DFT results

PBE+D3(BJ) predicts that Sn3N4 (I-43d, No. 220) (at a pressure of 20 GPa) (remark: doubtful: it includes the strain energy of another functional's geometry) has an enthalpy relative to the P63/m structure of -352.0 meV/atom.